Computed values

1. vacuum-separated ZrO2 (100) slab containing 3 cation planes and constructed from the non-centrosymmetric orthorhombic structure (space group Pca2_1), polar axis along c, clean surfaces: r2SCAN on r2SCAN+rVV10 geometries (remark: not checked against measurements; the film left that phase as it relaxed, and what it became depends on the search) slab energy in excess of the bulk crystal divided by the total area of both surfaces 1.403 J/m², energy difference E − Em (m: bulk monoclinic P21/c phase) 801.5 meV per cation, absolute vacuum-level difference between the two surfaces 0.01 eV
2. O–Lu pair (neutral atoms, isolated), collision: head-on, energy: CM frame, electronic state: lowest found: scalar-relativistic MP2 (remark: not checked against measurements) r_min at 1 eV 1.328 angstrom, r_min at 3 eV 1.293 angstrom, r_min at 10 eV 1.201 angstrom, r_min at 30 eV 1.052 angstrom, r_min at 100 eV 0.853 angstrom, r_min at 300 eV 0.668 angstrom
3. amorphous ternary oxide containing indium and gallium in a mole ratio of 1 to 1, O atom (bonded to 2 In and 1 Ga; 3.28 Å from the defect) at interstitial H (charge -1; as H on metal; nearest metals In at 1.8 Å, Ga at 2.7 Å, In at 2.8 Å, Ga at 2.9 Å and Ga at 3.1 Å): DFT (r2SCAN) (remark: not checked against measurements; a learned potential made the glass; usually not the lowest form at this charge; without the cell's charged background, about 0.2 eV higher per unit of positive charge; with the core hole its sign may differ) O 1s BE shift (initial state only) vs. mean O BE of the defect-free film -0.06 eV, change in the atom's initial-state O 1s binding energy on introducing the defect -0.06 eV
4. an isolated pair of neutral Y and In atoms, lowest electronic state found, classical scattering by the repulsive part of the potential, by centre-of-mass energy: scalar-relativistic MP2 (remark: not checked against measurements; less sure, as one determinant describes the pair poorly) cross section for momentum transfer at an energy of 100 eV 5.25 Å², cross section for momentum transfer at an energy of 300 eV 3.25 Å², cross section for momentum transfer at an energy of 1000 eV 1.83 Å², cross section for momentum transfer at an energy of 3000 eV 0.969 Å²
5. amorphous InGaZnO4 of low density (5.24 g/cm³), In atom (bonded to 6 O; 2.55 Å from the defect) at an O vacancy holding two H (charge +2; as one H on metal and a hydroxyl; the missing O was bonded to 1 In, 1 Ga and 1 Zn; nearest metals Ga at 1.6 Å, Zn at 2.0 Å, Zn at 3.0 Å, In at 3.0 Å and In at 3.6 Å): HSE06 on r2SCAN geometries (remark: such values missed their lab check, which had only other elements; a learned potential made the glass) indium-115 quadrupolar coupling C_Q -252 MHz
6. amorphous InGaZnO_x (In/Ga/Zn molar ratio 2/3/1), O atom (neighbours In at 2.10 Å (which has 5 O), In at 2.13 Å (5 O), In at 2.22 Å (6 O), In at 2.31 Å (6 O)), undefected host, quenched structure no. 2: HSE06 ΔSCF on r2SCAN geometries (remark: not checked against measurements; a learned potential made the glass) O 1s XPS binding energy shift vs. the mean over O atoms in the defect-free film -0.10 eV
7. V_N near the Si4O5N2/Si(001) interface, 0.4 Å deep in the a-Si4O5N2 layer measured from interface 1, bonded to 3 Si: hybrid DFT (HSE06) (remark: one site in one model; the defect moves or rebonds away from this site) net spin polarization N↑ − N↓ in charge state +1 0.00 μB, shortest Si···Si separation across the vacancy, charge state +1 2.52 angstrom
8. reaction of the OH⁻ anion with SiH(GeH3)(OH)–GeH3 (model compound for SiGe) that cleaves the Si–Ge linkage in water, 3 added explicit waters, c(etchant) = 1 mol/L, along the associative path: DLPNO-CCSD(T)/CBS//B3LYP-D4 plus ωB97M-V/SMD solvation (remark: this method missed its lab check) Gibbs energy ΔG of the post-reactive complex relative to the reactants at infinite separation (25 °C) -88.8 kJ/mol
9. cubic BN, Cr_B, defect charge +1, spin moment 2 μB, concentration 1·10²⁰ cm⁻³, neglecting scattering by free electrons and holes: r2SCAN + T-matrix and Boltzmann transport (remark: this method missed its lab check on dopants that give free carriers; the defect's scattering is probably a little low; leaves out scattering by the defect's spin or reorientation) κ_lat(200 K) 546 W/mK, κ_lat(400 K) 313 W/mK, κ_lat(600 K) 262 W/mK
10. Cr on Mo's site in free-standing monolayer 2H-MoSe2: hybrid DFT (HSE06) stable defect charge q (EF = midgap) 0.00 e, most positive stable charge state 0.00 e, most negative stable charge state -1 e
11. NiSi (Pnma, no. 62), substrate-free layer, 0.67 nm thick, parallel to the (010) plane, 4-atomic-layer slab, ordered H adsorption on the top side at a coverage of 3.5 × 10¹⁴ atoms/cm², conduction along [001] at 300 K: RPBE on rescaled r2SCAN geometries (remark: not checked against measurements) Sharvin conductance per unit width 2.81 G₀/nm, ballistic conductance normalised to cross-sectional area 0.322 ×10¹⁵ S/m², specific ballistic conductance (G/A) divided by its bulk value 0.657, fraction of bulk conductivity at the same constant scattering time 0.324, ballistic conductance ratio G/G_clean (same crystallographic direction) 0.705
12. O interstitial in amorphous In-Ga-O (In:Ga = 3:1), Fermi level at the CBM, chemical potential set by ½O2, site forming a peroxide-type O–O dimer in the 0 charge state, one atom with bond lengths of 2.04 Å to Ga and 2.14 Å to In, the other 2.16, 2.32 and 2.40 Å to In: DD-PBE0 (remark: a learned potential made the glass; not checked against measurements, and a related check on crystals missed; a single hole may be bound too weakly; one site in one model) defect formation energy E^f[X^q] for q = -1 0.70 eV
13. wurtzite GaN co-doped with Zn (8.33% of cation sites) and Zr (8.33% of cation sites), fully relaxed Ga40Zn4Zr4N48 supercell, one special quasi-random structure: DFT (r2SCAN) (remark: not checked against measurements) square of the thickness-mode electromechanical coupling factor kt 3.2 %
14. 4H-SiC, O_i, overall spin moment 1 μB when the defect charge is -1, 0 μB when it is -2, metastable arrangement when it is -1: DFT (r2SCAN) (remark: one charge is never the lowest (negative U); the carrier changes its orbital on the way; from an extrapolated curve; such barriers missed their lab check, and real ones can be far lower) Marcus barrier height for electron trapping at the defect with charge -1 0.91 eV, Marcus hole-capture barrier, q = -2 0.00 eV
15. N penetration into Ru(0001), 1.7 N/nm², most stable site at depth ≤ 2.15 Å → most stable site at 2.15–4.3 Å depth: BEEF-vdW on rescaled rev-vdW-DF2 geometries Ea (overall, without ZPE) 2.36 eV
16. InN, C_i: HSE06 + a hydrogenic model with r2SCAN's band mass (remark: an unsure finite-size correction; a lower state may be missing; this method missed its lab check) (+1/0) defect level above the top of the valence band 0.68 eV, (+1/0) defect level below the bottom of the conduction band 0.00 eV
17. an isolated pair of neutral Mn and Ni atoms, lowest electronic state found, spin-unrestricted: scalar-relativistic MP2 (remark: less sure, as one determinant describes the pair poorly; unlike r2SCAN's) twice the total spin projection (2S_z) at 0.5 Å 5, twice the total spin projection (2S_z) at 1.8 Å 7
18. amorphous ternary oxide containing indium and zinc in a mole ratio of 1 to 3, O atom (neighbours Zn at 2.03 Å (which has 4 O), In at 2.11 Å (5 O), Zn at 2.12 Å (4 O), Zn at 2.18 Å (5 O); 2.48 Å from the defect) at interstitial H (charge 0; as H on metal; nearest metals Zn at 1.9 Å, Zn at 2.2 Å, Zn at 2.7 Å, Zn at 2.7 Å and Zn at 2.9 Å): DFT (r2SCAN) (remark: a learned potential made the glass; this form is never the stable one in HSE06) spin-up minus spin-down s-electron count in the atomic PAW sphere 0.003 electrons, p component of the local spin magnetization in the PAW sphere 0.062 electrons
19. amorphous ZrO2 MIM capacitor with Pt(111) electrodes, Zr atom (bonded to 6 O at 2.06 to 2.14 Å; 5.0 Å into the amorphous ZrO2 from the electrode's outer plane) in a stack: PBEsol ΔSCF on r2SCAN geometries (remark: atoms' shifts narrowly missed their lab check; one small model of the interface; the shift's zero is unsure by a few tenths of an eV) EB − ⟨EB⟩ for Zr 3d (average taken in amorphous ZrO2, 3–5.5 Å from the metal) -0.22 eV, initial-state contribution to the Zr 3d core-level shift relative to the mean line in the amorphous ZrO2 at 3 to 5.5 Å from the metal -0.27 eV, final-state screening component of the Zr 3d XPS shift relative to the mean line 3–5.5 Å into the amorphous ZrO2 from the metal 0.05 eV
20. amorphous Ga-Zn oxide (Ga:Zn = 2:1), Zn atom (neighbours O at 1.92, 1.95 and 2.01 Å; nearest metal Ga at 2.85 Å; 1.58 Å from the defect) at an O vacancy (charge +1; the missing O was bonded to 2 Ga and 1 Zn; nearest metals Zn at 1.6 Å, Ga at 1.7 Å, Ga at 3.1 Å, Ga at 3.3 Å and Ga at 3.3 Å): DFT (r2SCAN) (remark: not checked against measurements; a learned potential made the glass; the isotropic part lacks core polarization; this form is never the stable one in HSE06) isotropic part of the ⁶⁷Zn hyperfine interaction 306 MHz, principal ⁶⁷Zn hyperfine coupling constant of smallest magnitude 294 MHz, intermediate-magnitude principal component of the zinc-67 hyperfine interaction 296 MHz, principal ⁶⁷Zn HFCC (largest in magnitude) 328 MHz
21. rutile (TiO2), Al_Ti, charge 0, spin 1/2, about C1 symmetry, nucleus: O with 3 Ti at 1.90 to 2.02 Å, 2.77 Å from the atom with the most spin, mean of 2 alike: r2SCAN on HSE06 geometries (remark: in a test radical the isotropic part was over 25% off the all-electron value) ¹⁷O A_iso -6.09 MHz, oxygen-17 anisotropic hyperfine constant b, defined by A∥ = a + 2b -5.14 MHz
22. gas-phase electron-impact dissociative ionization ScCl2I + e⁻ → I⁺ + ScCl2 + 2e⁻: B2GP-PLYP-D3(BJ)//ωB97X-D3(BJ) (remark: not checked against measurements; includes a large, rough spin-orbit shift) 0 K thermochemical threshold energy 14.17 eV
23. disordered RuO2 layer on Ru(0001), with 3.8 OH per nm² (a model of ruthenium's native oxide), reaction O-H* + TiCl4 → O-TiCl3* + HCl, 1.57 nm² cell: r2SCAN+rVV10 (remark: this method missed its lab check on barriers; a structure isn't fully relaxed; one patch of a glass that a learned potential made; other bonds change too) TS energy relative to separated reactants -1.09 eV
24. hydroxylated monoclinic HfO2(-111), with 2.3 terminal OH and 2.3 bridging OH per nm², C atom (bonded to H and 2 C; one of 5 alike) of intact adsorbed SiPh(OMe)3, coverage 0.76 per nm²: r2SCAN ΔSCF on r2SCAN+rVV10 geometries (remark: not checked against measurements) core-level C 1s binding-energy shift (relative to C bonded to H and 2 C in gaseous SiPh(OMe)3, 1.39 and 1.39 Å from its heavy neighbours) -0.79 eV, initial-state part of the C 1s shift (relative to C bonded to H and 2 C in gaseous SiPh(OMe)3, 1.39 and 1.39 Å from its heavy neighbours) 0.11 eV, final-state (screening) part of the C 1s shift (relative to C bonded to H and 2 C in gaseous SiPh(OMe)3, 1.39 and 1.39 Å from its heavy neighbours) -0.90 eV